At the r²SCAN level, Sr<sub>2</sub>InSn<sub>3</sub> (Cm, No. 8) shows an EFG tensor eigenvalue V<sub>zz</sub> for In of 5.37 ×10²¹ V/m², a (V<sub>xx</sub> − V<sub>yy</sub>)/V<sub>zz</sub> at the In site of 0.78, an absolute value of the nuclear quadrupole coupling constant of indium of 100 MHz and an In NQR frequency ν<sub>NQR</sub> (highest line) of 15.8 MHz.

According to r²SCAN, Zn<sub>2</sub>Ti<sub>2</sub>SnO<sub>7</sub> (Cmcm, No. 63) has an EFG tensor eigenvalue V<sub>zz</sub> for Zn of -0.96 ×10²¹ V/m², a (V<sub>xx</sub> − V<sub>yy</sub>)/V<sub>zz</sub> at the Zn site of 0.84, an absolute value of the nuclear quadrupole coupling constant of zinc of 2.83 MHz, a Zn NQR frequency ν<sub>NQR</sub> (highest line) of 0.767 MHz, an EFG tensor eigenvalue V<sub>zz</sub> for Ti of 3.13 ×10²¹ V/m² and a (V<sub>xx</sub> − V<sub>yy</sub>)/V<sub>zz</sub> at the Ti site of 0.19.

At the r²SCAN level, BaSm<sub>2</sub>Ti<sub>3</sub>O<sub>10</sub> (Cmcm, No. 63) shows an EFG tensor eigenvalue V<sub>zz</sub> for Ba of -17.5 ×10²¹ V/m², a (V<sub>xx</sub> − V<sub>yy</sub>)/V<sub>zz</sub> at the Ba site of 0.21, an absolute value of the nuclear quadrupole coupling constant of barium of 99.6 MHz and a Ba NQR frequency ν<sub>NQR</sub> (highest line) of 50.2 MHz.

According to r²SCAN, LaRu<sub>3</sub>Si<sub>7</sub> (R-3c, No. 167) has an EFG tensor eigenvalue V<sub>zz</sub> for La of 8.30 ×10²¹ V/m², a (V<sub>xx</sub> − V<sub>yy</sub>)/V<sub>zz</sub> at the La site of 0.00, an absolute value of the nuclear quadrupole coupling constant of lanthanum of 41.3 MHz, a La NQR frequency ν<sub>NQR</sub> (highest line) of 8.85 MHz, an EFG tensor eigenvalue V<sub>zz</sub> for Ru of -2.93 ×10²¹ V/m² and a (V<sub>xx</sub> − V<sub>yy</sub>)/V<sub>zz</sub> at the Ru site of 0.99.

According to r2SCAN+rVV10, Fr<sub>2</sub>Ca<sub>3</sub>I<sub>8</sub> (C2/m, No. 12) has an EFG tensor eigenvalue V<sub>zz</sub> for Fr of -15.2 ×10²¹ V/m² and a (V<sub>xx</sub> − V<sub>yy</sub>)/V<sub>zz</sub> at the Fr site of 0.17.

At the r2SCAN+rVV10 level, Ca4C3S (R3m) shows an EFG tensor eigenvalue V<sub>zz</sub> for S of 0.33 ×10²¹ V/m², a (V<sub>xx</sub> − V<sub>yy</sub>)/V<sub>zz</sub> at the S site of 0.00, an absolute value of the nuclear quadrupole coupling constant of sulfur of 0.556 MHz and a S NQR frequency ν<sub>NQR</sub> (highest line) of 0.278 MHz.

According to r2SCAN+rVV10, RbPo (Pbam, No. 55) has an EFG tensor eigenvalue V<sub>zz</sub> for Rb of 3.39 ×10²¹ V/m², a (V<sub>xx</sub> − V<sub>yy</sub>)/V<sub>zz</sub> at the Rb site of 0.86, an absolute value of the nuclear quadrupole coupling constant of rubidium of 10.9 MHz, a Rb NQR frequency ν<sub>NQR</sub> (highest line) of 6.10 MHz, an EFG tensor eigenvalue V<sub>zz</sub> for Po of 169 ×10²¹ V/m² and a (V<sub>xx</sub> − V<sub>yy</sub>)/V<sub>zz</sub> at the Po site of 0.13.

At the r²SCAN level, RhPdZn<sub>2</sub> (P4/mmm, No. 123) shows an EFG tensor eigenvalue V<sub>zz</sub> for Zn of 1.95 ×10²¹ V/m², a (V<sub>xx</sub> − V<sub>yy</sub>)/V<sub>zz</sub> at the Zn site of 0.78, an absolute value of the nuclear quadrupole coupling constant of zinc of 5.76 MHz and a Zn NQR frequency ν<sub>NQR</sub> (highest line) of 1.58 MHz.